DFT results

Task: estimate the GGA-PBEsol result for the band of the Ga-Cl stretch of Cl bonded to Ga (3 modes per cell) on GaN(0001), with three Cl for every four top Ga atoms (1.0 nm² surface cell) (remark: not checked against measurements; the slab has an unscreened polarization field; less sure, as it couples to atoms that were held).
Answer: IR intensity per cell with the field normal to the surface 37 km/mol

Q: What does transition-state theory on r2SCAN+rVV10 give for the reaction O-Si(NMe2)3* + H2O → O-Si(NMe2)2(OH)* + HNMe2 (co-reactant's ligand exchange; following O-H* + Si(NMe2)4 → O-Si(NMe2)3* + HNMe2; the grafted Si is bonded to one O of the surface) on α-cristobalite SiO2(101) with 4.9 single silanols per nm² (1.63 nm² cell) (remark: this method missed its lab check on barriers)?
A: The log10 of the reaction rate per free site (s⁻¹) from the gas phase at 1 Torr and 100 °C is -4.9, the log10 of the reaction rate per free site (s⁻¹) from the gas phase at 1 Torr and 200 °C is -3.7, the log10 of the reaction rate per free site (s⁻¹) from the gas phase at 1 Torr and 300 °C is -2.9, the log10 of the reaction rate per free site (s⁻¹) from the gas phase at 1 Torr and 400 °C is -2.3, the common logarithm of the rate coefficient in s⁻¹ for reaction from the adsorbed state at T = 100 °C is -3.2 and the common logarithm of the rate coefficient in s⁻¹ for reaction from the adsorbed state at T = 200 °C is -0.1.

Q: What does rev-vdW-DF2 give for adsorbed CO2 on Al-terminated Ni2Al3(10-11) (remark: this method missed its lab check)?
A: The chemisorption or physisorption energy (negative if bound) is -1.88 eV and the energy of formation from H2O(g), CH4(g) and H2(g) is 0.10 eV.

Task: estimate the transition-state theory on rev-vdW-DF2//r2SCAN+rVV10 result for the ligand transfer F* + TiBr4 → Br* + TiFBr3, which hands Br to a top Zn atom (originally bonded to 4 F and 1 O) on fluorine-passivated wurtzite ZnO(10-10) with 11.9 fluorine atoms per nm² (1.34 nm² supercell) (remark: r2SCAN+rVV10 missed its lab check on barriers; a higher saddle may lie on the way; a lower path may exist; the barrier may be largely the molecule's release from another site; the surface is metastable, as it has a lower form).
Answer: log10 of the reaction rate per free site (s⁻¹) from the gas at 1 Torr and 350 °C 3.8

Task: estimate the r2SCAN+rVV10 result for polar orthorhombic (Pca21) HfO2 with Mg on 3.12% of the cation sites and Mo on 3.12% of the cation sites (stress-free, one quasi-random Hf30MgMoO64 cell).
Answer: Q_Bader(Mg), mean 1.78 e, Q_Bader(Hf), mean 2.73 e, Q_Bader(Mo), mean 2.85 e and Q_Bader(O), mean -1.35 e

Task: estimate the r²SCAN result for vacancy-mediated Be diffusion in tetragonal Al3Ru2 (#139) (substitutional on the Ru site, paired with V_Ru) (remark: not checked against measurements).
Answer: binding energy of the solute–vacancy pair (positive values mean binding) 0.42 eV

Task: estimate the r2SCAN-D4//ωB97X-D3(BJ) result for the vapor-phase conversion of InH2F and SiH4 into InH3 and SiH3F by exchange of ligands (remark: not checked against measurements).
Answer: H(TS) − H(separated reactants) at 298 K on the singlet (S = 0) surface -4.6 kJ/mol

Q: What does r2SCAN+rVV10 give for the reaction O-AlMe2* + H2O → O-AlMe(OH)* + CH4 (co-reactant's ligand exchange; following O-H* + AlMe3 → O-AlMe2* + CH4; the grafted Al is bonded to one O and one OH of the surface) on hydroxyl-terminated hexagonal La2O3(0001) with a surface OH density of 10.0 nm⁻² (1.20 nm² supercell) (remark: this method missed its lab check on barriers; a higher saddle may lie on the way; the barrier may be largely the molecule's release from another site)?
A: The activation energy from the adsorbed state is 1.13 eV, the E_TS − E(separated reactants) is 0.07 eV and the ΔE‡_rev (adsorbed products) is 1.97 eV.

Q: What does r2SCAN+rVV10 give for the band of the bend of CH bonded to two C and Ru (the 4th highest in wavenumber of 5 such; 2 modes per cell) at the reacting site after the step O-H* + RuCp2 → O-Ru(C5H5)* + CpH on hydroxyl-covered (0001) face of alpha-Al2O3 with 15.3 bridged OH groups/nm² (1.4 nm² surface cell) (remark: the product may have lower forms)?
A: The contribution of the assigned motion to the band is 78 %.

Task: estimate the r2SCAN on r2SCAN+rVV10 geometries result for a free-standing (001) film of 6 cation layers cut from monoclinic (P21/c) Hf0.5Zr0.5O2 (Hf and Zr in alternate planes, 2×1 cell, bare, doped with 1 Si for Hf per 53 Å² cell, dopants in the outermost cation layer at the face with the lower vacuum level before doping) (remark: not checked against measurements; includes a lasting rearrangement of the host).
Answer: dissolution energy of SiO2 (α-cristobalite) with formation of monoclinic HfO2 -0.362 eV per Si and ΔE_vac(doped) − ΔE_vac(undoped), both taken as the originally higher-E_vac face minus the originally lower one -0.79 eV

Task: estimate the HSE result for a defect pair of a C-for-O substitution and a Ta-for-Hf substitution in orthorhombic hafnia (#29) (charge 0, spin 1/2, on the O site with 3 Hf at a mean 2.10 Å, about C1 symmetry, nucleus: Hf with 6 O at 2.04 to 2.27 Å and 1 C at 2.24 Å, 2.24 Å from the atom with the most spin) (remark: this charge is never the stable one; the electron may be partly the host's own).
Answer: spin density integrated over the atom's Voronoi cell 0.005 electrons and d-orbital spin population in the atom's PAW sphere 0.002 electrons

Q: What does r2SCAN on HSE06 geometries give for a defect pair of a N-for-As substitution and a Si-for-Ga substitution in gallium arsenide (charge 0, spin 1/2, about Cs symmetry, nucleus: Ga with 4 As at 2.44 to 2.51 Å, 4.3 Å from the atom with the most spin, mean of 2 alike) (remark: this charge is never the stable one; probably depends on the cell's size)?
A: The spin density integrated over the atom's Voronoi cell is 0.027 electrons.

Q: What does r2SCAN with spin–orbit coupling give for orthorhombic GaPtSc (#62) (remark: not checked against measurements)?
A: The areal ballistic conductance for transport normal to the (001) plane is 0.334 ×10¹⁵ S/m², the areal ballistic conductance for transport normal to the (100) plane is 0.609 ×10¹⁵ S/m², the areal ballistic conductance for transport normal to the (010) plane is 0.498 ×10¹⁵ S/m², the areal ballistic conductance for transport normal to the (110) plane is 0.570 ×10¹⁵ S/m², the areal ballistic conductance for transport normal to the (101) plane is 0.555 ×10¹⁵ S/m² and the areal ballistic conductance for transport normal to the (011) plane is 0.463 ×10¹⁵ S/m².

Q: What does r2SCAN molecular dynamics give for the recoil ejection of Al(NH2) from the surface of AlN(10-10) terminated by one NH2 per surface Al atom and one H per surface N atom (Al(NH2) recoiling as a unit along the outward normal, bound to the surface by 3 Al–N bonds, its Al initially 2.49 Å below the uppermost atom, 0.93 nm² supercell at 0 K) (remark: not checked against measurements; may be off, as the trajectory didn't conserve energy well; the threshold for a recoil of one of its atoms alone could be quite different)?
A: The recoil energy threshold is 16.8 eV and the ratio of threshold recoil energy to frozen-atom removal energy is 1.74.

Task: estimate the optB86b-vdW on r2SCAN geometries result for interstitial Ga diffusion in hexagonal zirconium diboride (#191) (remark: not checked against measurements; may not be converged with the cell's size; a lower path may be missing).
Answer: solution energy at the highest saddle point, relative to bulk Ga 12.31 eV

Task: estimate the LC-ωPBE-D3(BJ)/SMD//B3LYP-D4 result for neutral aqueous hydrolysis of Ge(OH)3–OGe(OH)3 (a cluster mimicking GeO2) at the Ge–O bond (1 further explicit water, in pure water, associative path) (remark: this method missed its lab check).
Answer: complexation free energy at 25 °C (reactant complex minus separated reactants) 13.8 kJ/mol, Gibbs energy of the addition intermediate at 25 °C measured from the isolated reactants 36.1 kJ/mol, G(TS2) − ΣG(isolated reactants) for Ge–O bond breaking with 2 H transfers at 25 °C 73.5 kJ/mol and Gibbs energy ΔG of the post-reactive complex relative to the reactants at infinite separation (25 °C) 19.3 kJ/mol

Task: estimate the PBEsol ΔSCF on r2SCAN+rVV10 geometries result for an O atom (in C5H2F6O2; bonded to C, and to Ge of the surface; accepting an H bond from O) of reacted hexafluoroacetylacetone (enol) (turned into C5H3F6O3 (with OH from the slab, on Ge)) on Ge(100)-2×1 surface saturated with H–Ge–Ge–OH dimers, all oriented the same way within a row (θ = 0.78 nm⁻²) (remark: not checked against measurements; other products may be lower).
Answer: core-level O 1s binding-energy shift relative to O bonded to C in gaseous Hhfac -2.58 eV

Task: estimate the DD-r2SCAN result for a defect pair of an Al-for-Si substitution and a P-for-Si substitution in hafnon (hafnium silicate) (minimum-energy configuration at every charge state) (remark: not checked against measurements).
Answer: Ω_rel at q = 0 2.7 Å³, slope of the defect formation energy versus biaxial strain in the (001) plane (tensile positive) for charge state 0 -33 meV/% and strain coefficient of the formation energy for uniaxial stress along [100], tension positive, charge state q = 0 -15 meV/%

Task: estimate the r²SCAN result for an In atom (bonded to 5 O; 3.68 Å from the defect) at an O vacancy holding one H (charge +1; as H on metal; the missing O was bonded to 1 In and 3 Zn; nearest metals Zn at 1.7 Å, Zn at 2.2 Å, In at 2.2 Å, Zn at 2.5 Å and Zn at 3.2 Å) in amorphous In-Zn oxide (In:Zn = 1:3) (remark: such values missed their lab check, which had only other elements; a learned potential made the glass).
Answer: ¹¹⁵In quadrupole coupling C_Q (eQV_zz/h) 271 MHz and quadrupolar asymmetry parameter η_Q 0.81

Q: What does r2SCAN ΔSCF give for an O atom (neighbours Zn at 2.01 Å (which has 4 O), In at 2.09 Å (4 O), In at 2.24 Å (5 O), In at 2.30 Å (6 O); 2.6 Å from the defect) at an O vacancy holding one H (charge +1; as H on metal; the missing O was bonded to 3 In and 1 Zn; nearest metals Zn at 2.0 Å, In at 2.3 Å, In at 2.4 Å, In at 2.8 Å and In at 2.8 Å) in amorphous indium gallium zinc oxide with an atomic ratio of In:Ga:Zn = 5:1:6 (remark: not checked against measurements; a learned potential made the glass; without the cell's charged background, about 0.2 eV higher per unit of positive charge)?
A: The XPS chemical shift ΔE_b of the O 1s level relative to its mean in the defect-free film is 0.53 eV.

Q: What does ωB97M-V/SMD//B3LYP-D4 give for the aqueous cleavage of the Si-N bond of Si(NH2)2(OH)-N(SiH3)2 (a cluster model of silicon nitride) by water (helped by NH3) (3 further explicit waters, etchant at 1 mol/L, an alternative to the lowest path found, associative path) (remark: this method missed its lab check; ωB97M-V's Si-N barriers are far below those from measured etch rates)?
A: The ΔG‡(25 °C, largest rise from reactants or any earlier minimum) is 90.1 kJ/mol.

Q: What does rev-vdW-DF2 give for a bilayer of H-WSTe (S-W-Te from the bottom) on H-WSTe (Te-W-S from the bottom) sliding from AbA BcB to AbA CaC stacking (stacking listed bottom to top, anions in uppercase) (remark: not checked against measurements; sensitive to the choice of valence shells)?
A: The shear domain wall energy γ_DW from the Frenkel-Kontorova model is 1.004 eV/nm, the tensile domain wall energy γ_DW from the Frenkel-Kontorova model is 1.557 eV/nm and the tensile domain wall width (Frenkel-Kontorova model) is 6.02 nm.

Task: estimate the r²SCAN result for a freestanding nanowire (growth direction [100], diameter 1.52 nm) of cubic AlSc (#221) (32 atoms per unit cell, composition Al16Sc16, T = 300 K, transport along the wire axis) (remark: not checked against measurements; magnetic here, unlike the bulk, perhaps spuriously).
Answer: ballistic-limit conductance (chemical potential shift Δμ = -0.2 eV) 9.95 G₀, ballistic-limit conductance (chemical potential shift Δμ = -0.1 eV) 9.05 G₀, ballistic-limit conductance (chemical potential shift Δμ = +0.1 eV) 9.74 G₀ and ballistic-limit conductance (chemical potential shift Δμ = +0.2 eV) 9.87 G₀

Q: What does r2SCAN+rVV10 on r2SCAN geometries give for an Ru atom dissolved interstitially in amorphous La2O3 (mean of per-cell minimum-energy sites) (remark: not checked against measurements; a learned potential made the glass; charge or spin leaves the guest in some cells)?
A: The (+/0) level relative to the valence band maximum is 2.66 eV.